Computed values

crystal	symmetry	case	theory	remark	result
Mg2V2O7	C2/c	neutral V vacancy, 44-atom cell, from the pure elements	HSE06 hybrid DFT	doubtful: it includes the strain energy of another functional's geometry	formation energy 12.4 eV
Cr2Rh5	C2/c	-	r2SCAN meta-GGA	-	lattice constant a 11.67 Å; lattice constant b 4.624 Å; lattice constant c 6.804 Å; density 11.23 g/cm³; mean distance to the nearest neighbour 2.539 Å; β of the conventional cell 95.11 °
NbW3Mo2	Imma, #74	-	SevenNet-l3i5 (machine-learned potential)	-	lowest optical phonon at the zone centre (negative if imaginary) 101.9 cm⁻¹
MgZr2Mo	P4/mmm, #123	(110) surface plane, slab thickness = 7.2 Å	r2SCAN meta-GGA	-	density of states within about 0.2 eV of the Fermi level 1.135 states/eV per atom
CrCl2I	Cmcm	-	optPBE-vdW	not the ground state	magnetic moment 0.8 μB per atom
Sn4PtS10	P-3m1, #164	neutral S vacancy defect (site 4 of 5), periodic cell with 45 atoms	RS-DDH+SOC	-	computed widest gap near the Fermi level 1.580 eV; computed gap between filled and empty levels 1.580 eV
Y6Al2N	Fm-3m, #225	neutral interstitial H atom, periodic cell with 36 atoms	HISS	-	density of states within about 0.4 eV of the Fermi level 0.699 states/eV per atom
YScSb	P4/nmm, #129	(100) surface plane, slab thickness = 4.3 Å	HSE03	-	density of states within about 0.2 eV of the Fermi level 1.169 states/eV per atom
Ti4NbAl5	Cm, #8	neutral Nb self-interstitial, pure-element reservoirs, 30-atom supercell	r2SCAN meta-GGA	doubtful: a label or description may not fit the structure that was computed	formation energy 2.4 eV
Pb5SSe3Te	I4mm	(100) surface, 6.5 Å film	DFT (PBEsol)	-	ionization energy 4.5 eV
BaPdAgSn2	Cmme, #67	-	DFT (PBEsol)	-	density of states within about 0.4 eV of the Fermi level 0.502 states/eV per atom
RuRhCoAl3	P3m1, #156	-	MACE-MPA-0 (machine-learned potential)	-	formation energy -0.8 eV per atom
Cd2CuP2O8	P-1	(001) surface, 19.5 Å film	r2SCAN meta-GGA	-	electron affinity 4.9 eV
NbW2Mo4	I4mm, #107	(110) surface plane, slab thickness = 11.1 Å	r2SCAN+SOC	-	work function 4.6 eV
NaLi3S4	C222	-	DFT (PBEsol)	-	mean distance from Na to its 4 nearest neighbours 2.710 Å
WTi3Mo2C6	C2/m	-	DFT (PBEsol)	-	density of states within about 0.4 eV of the Fermi level 0.330 states/eV per atom
LaBS3	P21/m	(100) surface, 15.1 Å film	HISS	-	ionization energy 6.6 eV
SnH2F2	P21, #4	Ga-on-Sn substitution, 1-in-6 replacement	DD-RSH-CAM	doubtful: differences from other cells or methods may come from unequal k-meshes, smearings or other settings	largest spin moment on one atom 0.221 μB
ZrGe	Pnma, #62	(001) surface plane, slab thickness = 8.1 Å	DFT-LDA	doubtful: it includes the strain energy of another functional's geometry	surface energy 1.6 J/m²
In3Al2AsSb4	C2	(100) surface, 19.8 Å film	r2SCAN meta-GGA	-	ionization energy 4.9 eV
Cu2CrSe4	I-42m, #121	sheet, 3-layer	r2SCAN+rVV10	-	cleavage energy 0.4 J/m²
UIrSn	P-62m	(10-10) surface, 12.6 Å film	r2SCAN meta-GGA	-	work function 3.3 eV
Ti4TaAl5	P4/mmm, #123	(110) surface plane, slab thickness = 5.9 Å	r2SCAN+SOC	-	density of states within about 0.2 eV of the Fermi level 0.970 states/eV per atom
Co3Ga3Ge	R-3m, #166	neutral Ga-on-Co antisite defect, pure-element reservoirs, 28-atom supercell	r2SCAN+rVV10	-	formation energy 2.2 eV